First-principles data

- amorphous InGaZnO$_{4}$ with a low mass density of 5.24 g cm⁻³, O atom (bonded to 2 In and 2 Ga; 3.32 Å from the defect) at interstitial H (charge -1; as H on metal; nearest metals Ga at 1.6 Å, In at 2.0 Å, Ga at 2.9 Å, Ga at 3.1 Å and Ga at 3.1 Å): LAK on r2SCAN geometries (remark: such values missed their lab check; a learned potential made the glass; usually not the lowest form at this charge) NQCC C_Q for ¹⁷O -2.81 MHz
- 4H-SiC (space group P6$_{3}$mc), Al–C defect pair (Al$_{\mathrm{Si}}$–C$_{\mathrm{i}}$), 4H polytype, charge -1, Cs symmetry, local vibrational mode: the 2nd highest of 2, in a phonon gap: RPBE at r2SCAN's lattice (remark: its lab check passed, but had no case like this) wave number within the harmonic approximation 650 1/cm